DFT results

Crystal, System, Theory, Remark, Result
"aqueous H2O2/HCl oxidation of the Si-H bond, with Si(SiH3)(OH)2-H as a cluster model of silicon", "3 further explicit waters, etchant at 1 mol/L, its parts already together, an alternative to the lowest path found, one-step oxidation", r²SCAN-D4/SMD//B3LYP-D4, this method missed its lab check, Gibbs energy barrier at 25 °C (largest rise from the reactants or any minimum reached first) 59.0 kJ/mol
hydrolytic Si–N scission by the acid H3O⁺(aq) in a Si(NH2)(OH)2-NH2 cluster representing silicon nitride, "3 further explicit waters, etchant at 1 mol/L, a second alternative to the lowest path found, associative path", ωB97M-V/C-PCM//B3LYP-D4, this method missed its lab check; ωB97M-V's Si-N barriers are far below those from measured etch rates, Gibbs energy barrier at 25 °C (largest rise from the reactants or any minimum reached first) 27.5 kJ/mol
aqueous cleavage of the Si-O bond of Si(CH3)2-O in the ring Si(CH3)2O(SiH2O)3 (a cluster model of a low-k organosilicate) by water (helped by H3PO4), "3 further explicit waters, etchant at 1 mol/L, direct path with no adduct", ωB97M-V/SMD//B3LYP-D4, this method missed its lab check, "Gibbs energy barrier at 25 °C (largest rise from the reactants or any minimum reached first) 104.3 kJ/mol; log10 of the Eyring rate per bond in s⁻¹ (25 °C, 1 mol/L of etchant) -5.5; log10 of the second-order Eyring rate constant per bond in L mol⁻¹ s⁻¹ (25 °C, dilute limit) -5.5"
the aqueous cleavage of the In-Sb bond of In(OH)2(H2O)-SbH2 (a cluster model of InSb) by HBr, "3 further explicit waters, etchant at 1 mol/L, its parts already together, an alternative to the lowest path found, a path on which the metal first binds the new group", ωB97M-V/SMD//B3LYP-D4, "this method missed its lab check; the metal has fewer neighbors than in many solids, so may react far more easily than its film; the metal may hold too few waters; ωB97M-V's barriers on metals are below measured ones", Gibbs energy barrier at 25 °C (largest rise from the reactants or any minimum reached first) 145.9 kJ/mol
"aqueous cleavage of the Si-Ge bond of SiH2-Ge on an edge of a ten-atom cage cut from silicon and capped with H, as on a (100) face, with Si elsewhere (a cluster model of SiGe) by HF2⁻", "3 further explicit waters, etchant at 1 mol/L, associative path", ωB97M-V/C-PCM//B3LYP-D4, "this method missed its lab check; rough, as its top isn't a saddle; ωB97M-V's barriers for Ge and SiGe are far above those from measured etch rates", "Gibbs energy barrier at 25 °C (largest rise from the reactants or any minimum reached first) 71.0 kJ/mol; log10 of the Eyring rate per bond in s⁻¹ (25 °C, 1 mol/L of etchant) 0.4"
the aqueous cleavage of the Si-O bond of Si(OH)3-OH by water, "1 further explicit water, in pure water, associative path", PBE0-D3(BJ)/SMD//B3LYP-D4, this method missed its lab check, "Gibbs energy barrier at 25 °C (largest rise from the reactants or any minimum reached first) 101.8 kJ/mol; log10 of the Eyring rate per bond in s⁻¹ (25 °C, in pure water) -5.0"
"reaction of SiH(OH)2-SiH3 with H2O2/NH3 in water (Si-Si bond oxidation, silicon cluster model)", "3 further explicit waters, etchant at 1 mol/L, its parts already together, multistep oxidation", ωB97M-V/SMD//B3LYP-D4, this method missed its lab check, "Gibbs energy barrier at 25 °C (largest rise from the reactants or any minimum reached first) 46.1 kJ/mol; log10 of the Eyring rate per bond in s⁻¹ (25 °C, 1 mol/L of preassociated etchant) 4.7"
aqueous scission of the hafnium–oxygen bond in HfF3-OHf(OH)3 (a molecular model for HfO2) by HF in the presence of H3O⁺, "3 further explicit waters, etchant at 1 mol/L, its parts already together, a path on which the metal first binds the new group", r²SCAN-D4/SMD//B3LYP-D4, "this method missed its lab check; the metal has fewer neighbors than in many solids, so may react far more easily than its film; the metal may hold too few waters; ωB97M-V's barriers on metals are below measured ones; forms with a further bridge, which can be much lower, were left out", "Gibbs energy barrier at 25 °C (largest rise from the reactants or any minimum reached first) 43.6 kJ/mol; log10 of the Eyring rate per bond in s⁻¹ (25 °C, 1 mol/L of preassociated etchant) 5.2"